| Formula | Symmetry | Case | Method | Remark | Result |
|---|---|---|---|---|---|
| Fe1 Pt2 V1 | Pmmn, no. 59 | - | BEEF-vdW | doubtful | theoretical energy gap 0.00 eV |
| wolframite-type gallium tantalate(001) surface | - | 7.4 Å film | DFT-LDA | - | E_vac − E_CBM 4.17 eV |
| O7 Rb2 Se2 | C2/c, no. 15 | N replacing O (NO) (site 1 of 4), 1 in 28 | hybrid DFT (HSE06) | - | lattice constant a 13.51 Å; lattice constant b 7.927 Å; unit-cell edge length c 7.866 Å; doped-site bond distance d_avg, averaged over the 2 nearest neighbours 1.872 Å; change in cell volume per atom -0.055 % |
| Cu6 Pt1(10-11) surface | R-3, no. 148 | 12.9 Å film | hybrid DFT (HSE06) | doubtful: it includes the strain energy of another functional's geometry | surface energy per unit area 1.53 J m⁻² |
| silicon diselenide (SiSe2) | P21/c, no. 14 | Sb replacing Se (SbSe) (site 2 of 4), 1 in 16 | r2SCAN+D3(BJ) | - | net spin magnetic moment per cell 1 μ_B; maximum spin magnetic moment on a single atom 0.331 μ_B |
| In8 Pd1 Y2 | P2/m, no. 10 | - | DFT (r2SCAN) | - | lattice constant a 6.613 Å; lattice constant b 12.04 Å; unit-cell edge length c 10.38 Å |
| Mg4In2N | I41/amd | (110) surface, 7.7 Å film | r2SCAN+rVV10 | - | surface energy per unit area 1.17 J m⁻² |
| WPd4Au | Pmmm | (110) surface, 6.8 Å film | hybrid DFT (HSE06) | doubtful: it includes the strain energy of another functional's geometry | surface energy per unit area 1.55 J m⁻² |
| Al1 Ir4 La2 Sn3 | P-4m2, no. 115 | Ge replacing Al (GeAl), 1 in 4 | DFT (r2SCAN) | - | average DOS within approximately ±0.4 eV of the Fermi level 0.569 states/eV per atom |
| beryllium diphosphide (BeP2) | P21/c, no. 14 | (100) face, 7.9 Å film | DFT (PBEsol) | - | surface energy per unit area 0.84 J m⁻² |
| C2 Mn2 Sr1(100) surface | I4/mmm, no. 139 | 7.1 Å film | DFT (r2SCAN) | - | average DOS within approximately ±0.2 eV of the Fermi level 0.523 states/eV per atom; spin polarisation in the vicinity of the Fermi level 29.92 %; maximum spin magnetic moment on a single atom 3.213 μ_B |
| Pt1 Sr1 Zn1(11-20) surface | P-6m2, no. 187 | 6.5 Å film | MACE-MPA-0 (machine-learned potential) | - | surface energy per unit area 0.81 J m⁻² |
| LiCo6Ge6 | P-31m | Sb substituting for Ge (site 3 of 3), 1 in 18 | DFT (r2SCAN) | - | lattice constant a 5.029 Å; unit-cell edge length c 7.569 Å; doped-site bond distance d_avg, averaged over the 8 nearest neighbours 2.633 Å; change in cell volume per atom 1.084 % |
| Bi1 Ca4 I1 Te2 | I4/mmm, no. 139 | Sn replacing Bi (SnBi), 1 in 4 | DFT-LDA | - | net spin magnetic moment per cell 0.998 μ_B; maximum spin magnetic moment on a single atom 0.582 μ_B |
| Ge7 Ni12 Pt2 | P-6, no. 174 | Si replacing Ge (SiGe) (site 1 of 3), 1 in 14 | DFT-LDA | doubtful: it includes the strain energy of another functional's geometry | substitutional energy -0.69 eV |
| BaCa6 | R-3 | (10-10) surface, 9.5 Å film | optPBE-vdW | doubtful: it includes the strain energy of another functional's geometry | surface energy per unit area 0.52 J m⁻² |